## elementary step C2* → 2C* on the (10-15) facet of Ru
harmonic transition-state theory on RPBE//rev-vdW-DF2 results
log10 of the forward rate constant in s⁻¹ (200 °C): -5.3
log10 of the forward rate constant in s⁻¹ (300 °C): -2.1
log10 of the forward rate constant in s⁻¹ (400 °C): 0.1
log10 of the backward rate constant in s⁻¹ (300 °C, per site at unit coverages): -0.8

## perovskite SrTiO3:Mg,Nb (1 Mg_Ti + 2 Nb_Ti per 4 f.u.), lowest arrangement found, stress-free, space group P1, pseudocubic axes a ≤ b ≤ c, single domain at 0 K and fixed strain
DFT (PBEsol) results
remark: the same calculation in r2SCAN+rVV10 missed its lab check; a very soft mode makes the permittivity uncertain along one axis; functionals disagree on how polar it is; the cell is polar, so this may be a frozen ferroelectric's response; omits the quantum motion that keeps real SrTiO3 non-polar
mean static permittivity: 205
static permittivity along a: 477
static permittivity along b: 78.3
static permittivity along c: 59.2

## decomposition of Al(CH3CH(CH2)CH3)2F* to Al(CH3CH(CH2)CH3)F* and CH3CH(CH2)CH3* on the Al/Rh-terminated (110) surface of RhAl
r2SCAN+rVV10//rev-vdW-DF2 results
remark: the same calculation in rev-vdW-DF2 missed its lab check
activation barrier from the adsorbed reactant: 0.34 eV
energy of the transition state relative to the gas-phase reactant: -2.06 eV

## gas-phase ion-pair dissociation e⁻ + AlH3(CO) → AlH2(CO)⁺ + H⁻ + e⁻
r2SCAN-D4//ωB97X-D3(BJ) results
remark: not checked against measurements
thermochemical threshold energy at 0 K: 9.50 eV

## gaseous AsClBr, name: bromochloroarsenic
B2GP-PLYP-D3(BJ)//ωB97X-D3(BJ) results
remark: not checked against measurements; a ground state's spin is unsure
adiabatic electron affinity: 1.78 eV
anion vertical detachment energy: 1.89 eV

## anatase (TiO2), H interstitial paired with a H interstitial (H_i–H_i), charge +2, C2h symmetry, local vibrational mode: the 3rd highest of 4, shared by the defect's H and H
HSE06 at r2SCAN's lattice results
harmonic wavenumber: 967 cm-1

## bare W(110), ordered monolayer of the phosphonic acid C8H19O3P (R-PO(OH)2 → RPO3H* + ½ H2, R = octyl), 4.04 molecules per nm², 2 per cell
r2SCAN+rVV10 on rev-vdW-DF2 geometries results
remark: this kind of calculation missed its lab check; such changes were mostly too negative
change in work function on coating: -3.03 eV

## brookite TiO2 with 2 Al for Ti and 2 Cl for O in 8 formula units, lowest arrangement found, stress-free
HSE06 on r2SCAN+rVV10 geometries results
remark: the same calculation in r2SCAN+rVV10 missed its lab check; these methods wrongly put other TiO2 phases below rutile; the brookite cell's phonons weren't tested
energy relative to the rutile phase: -56.1 meV per formula unit

## amorphous InGaZnO4 (cooled at 3 K/ps), In atom (neighbours O at 2.06, 2.06, 2.15, 2.20 and 2.26 Å; nearest metal Ga at 3.17 Å; 2.33 Å from the defect) at an O vacancy (charge +2; the missing O was bonded to 3 In; nearest metals In at 1.9 Å, In at 2.3 Å, In at 2.3 Å, Ga at 3.0 Å and Ga at 3.5 Å)
r2SCAN ΔSCF results
remark: not checked against measurements; a learned potential made the glass; without the cell's charged background, about 0.2 eV higher per unit of positive charge
core-level In 3d binding-energy shift (relative to its element's mean in the defect-free film): 0.12 eV

## the gas-phase dissociation Co(CO)2(NO) → Co(CO)(NO) + CO
PBE0-D3(BJ)//ωB97X-D3(BJ) results
remark: not checked against measurements
bond dissociation energy at 0 K: 1.45 eV

## amorphous HfO2 with 6.7×10¹⁴ OH/cm², tetrakis(dimethylamido)hafnium adsorbed on a full inhibitor layer of 2,2,6,6-tetramethyl-3,5-heptanedione (enol) (bound by Hthd + OH* → C11H19O2* + H2O; 1.7 per nm²), 1.19 nm² cell
transition-state theory on r2SCAN+rVV10 results
remark: not checked against measurements; one patch of a glass that a learned potential made; with estimated vibrations
log10 of the rate constant of molecular desorption in s⁻¹ (150 °C): 12.6

## α-quartz SiO2, Si-site P paired with an O self-interstitial (P_Si–O_i), in its lowest form at each charge
DD-r2SCAN results
remark: not checked against measurements
relaxation volume (charge -1, Fermi level at the valence band top): 18.0 Å³
relaxation volume (charge -1, Fermi level at the conduction band bottom): -2.7 Å³
slope of the formation energy with tensile biaxial strain in the (001) plane (charge -1, Fermi level at the valence band top): -144 meV/%
slope of the formation energy with tensile strain under uniaxial stress along [100] (charge -1, Fermi level at the valence band top, minimum over orientations): -71 meV/%
slope of the formation energy with tensile strain under uniaxial stress along [100] (charge -1, Fermi level at the valence band top, maximum over orientations): -53 meV/%

## Ti in the symmetric tilt Σ3(111)/[1-10] GB of fcc Ir, most stable site, one solute atom per 0.77 nm²
DFT (r2SCAN) results
shortest Ti-Ir distance from the solute: 2.69 Å
Bader charge of the Ti solute: 1.62 e
Voronoi volume of the Ti solute: 14.0 Å³

## amorphous Si2N2O slab bearing NH2 (1.7 nm⁻²), OH (3.4 nm⁻²) and NH (3.4 nm⁻²), reaction O-[C3H9Si]* + MoCl5 → O-MoCl4* + [C3H9Si]Cl at a full inhibitor layer of (dimethylamino)trimethylsilane (bound by SiMe3(NMe2) + H* → SiC3H9* + C2H7N; 2.5 per nm²), 1.18 nm² cell, gas at 10 Pa
transition-state theory on r2SCAN+rVV10 results
remark: not checked against measurements; from a constrained structure, not a true saddle; its edge-sharing tetrahedra may be unusually reactive; one patch of a glass that a learned potential made; the slab has a lower form; with estimated vibrations
log10 of the net rate per site in s⁻¹, ignoring competing reactions (250 °C): -16.8
log10 of the net rate per site in s⁻¹, ignoring competing reactions (400 °C): -13.8
log10 of the net rate per site in s⁻¹, ignoring competing reactions (550 °C): -11.8

## gaseous Ru(CH2CHCHCH2)(PhEt), 10 Pa in 100 Pa of N2, PhEt: ethylbenzene
unimolecular rate theory on PBE0-D3(BJ) results
remark: the same calculation in ωB97M-V missed its lab check on main-group rates
log10 of an upper bound on the total one-step unimolecular decomposition rate in s⁻¹ (100 °C): -22.2
log10 of an upper bound on the total one-step unimolecular decomposition rate in s⁻¹ (200 °C): -13.3
log10 of an upper bound on the total one-step unimolecular decomposition rate in s⁻¹ (300 °C): -7.5
log10 of an upper bound on the total one-step unimolecular decomposition rate in s⁻¹ (400 °C): -3.5
temperature at which an upper bound on the total one-step unimolecular decomposition rate reaches 0.01 s⁻¹: 445 °C

## amorphous In-Ga oxide (In:Ga = 3:1), Ga atom (bonded to 5 O; 2.61 Å from the defect) at interstitial H (charge -1; as H on metal; nearest metals Ga at 1.7 Å, In at 1.7 Å, Ga at 2.6 Å, In at 2.9 Å and In at 3.4 Å)
DFT (r2SCAN) results
remark: not checked against measurements; a learned potential made the glass; usually not the lowest form at this charge; includes a lasting rearrangement of the glass; without the cell's charged background, about 0.2 eV higher per unit of positive charge; with the core hole its sign may differ
initial-state Ga 1s binding-energy shift (relative to its element's mean in the defect-free film): -0.11 eV
initial-state Ga 1s binding-energy shift (relative to the same atom without the defect): -0.14 eV

## gaseous Sc(OH)3, name: trihydroxoscandium
CCSD(T)//ωB97X-D3(BJ) results
remark: not checked against measurements
vertical ionization energy: 10.91 eV
adiabatic ionization energy: 10.29 eV
adiabatic electron affinity: 0.20 eV
anion vertical detachment energy: 0.59 eV

## coincidence interface of Si-terminated CoSi2(111) with Si-terminated 3C-SiC(111), matched at 9:13 surface cells, rotated by 13.9°, SiC strained by 1.5% and 1.5%
DFT (PBEsol) results
remark: not checked against measurements; an idealized interface
work of cleaving inside the CoSi2, leaving its interfacial layer attached: 3.23 J/m²

## Ni2Si in Pnma, O migration by the interstitial mechanism, at the highest saddle for diffusion along [010], O next to 1 Si and 2 Ni
DFT (r2SCAN) results
shortest O-Si distance: 1.65 Å
shortest O-Ni distance: 1.92 Å
distance of O from the nearest ideal Si site: 1.21 Å
length of O's hop: 1.85 Å

## polar orthorhombic (Pca21) Hf0.5Zr0.5O2 with Gd on 3.12% of the cation sites and F on 1.56% of the anion sites, stress-free, one quasi-random Zr16Hf15GdO63F cell, uniform polarization reversal with the polar and spacer layers swapping roles
r2SCAN+rVV10 results
remark: not checked against measurements
energy of the reversed state relative to the start, with the dopants left in place: 15.1 meV per formula unit
spontaneous polarization (half the charge switched along c): 52.4 μC/cm²

## (010)-oriented monoclinic HfO2 between two (001)-oriented TiN electrodes with O added at an areal density of 3.7 nm⁻², O atom (bonded to 1 Ti at 1.92 Å and 3 Hf at 2.19 to 2.43 Å; bonded to the added Ti; 4.2 Å into the monoclinic HfO2(010) from the electrode's outer plane) at Ti on Hf's site (3.2 Å into the monoclinic HfO2(010) from the electrode's outer plane) in a stack
PBEsol ΔSCF on r2SCAN geometries results
remark: atoms' shifts narrowly missed their lab check; one small model of the interface
core-level O 1s binding-energy shift (relative to the same atom without the defect): 0.06 eV
initial-state part of the O 1s shift (relative to the same atom without the defect): 0.33 eV
final-state (screening) part of the O 1s shift (relative to the same atom without the defect): -0.27 eV

## loss of one H atom from adsorbed H2O2 to the Rh(111) surface, leaving OOH* and H*
harmonic transition-state theory on RPBE//rev-vdW-DF2 results
remark: a bond is so stretched that an adsorbate may be little more than its pieces; only an estimate, as no saddle converged; further bonds break past the saddle
log10 of the backward rate constant in s⁻¹ (300 °C, per site at unit coverages): 4.9

## ferroelectric NbLiO3, Nb-site In (In_Nb)
DD-RSH-CAM results
distance from the In atom to its nearest neighbour, O (charge +1): 2.01 Å
displacement of the In atom from the lattice site (charge +1): 0.61 Å
distance from the In atom to its nearest neighbour, O (charge -1): 2.07 Å
displacement of the In atom from the lattice site (charge -1): 0.17 Å
distance from the In atom to its nearest neighbour, O (charge -2): 2.08 Å
displacement of the In atom from the lattice site (charge -2): 0.07 Å

## gaseous Al(NEt2)3, name: tris(diethylamido)aluminium
ωB97M-V without VV10//ωB97X-D3(BJ) results
remark: not checked against measurements
mean static electronic polarizability: 29.6 Å³